scalar-relativistic MP2 run on single gas-phase pair of neutral H and Au atoms, lowest electronic state found, head-on collision, vs. center-of-mass energy (remark: not checked against measurements) finished: internuclear separation at closest approach for E = 1000 eV = 0.2259 Å, internuclear separation at closest approach for E = 3000 eV = 0.1319 Å